Crystal & Space group & System & Functional & Volume [Å³/atom] \\
\hline
Si3C & P3m1 & at 3 GPa & PBEsol & 14.1 \\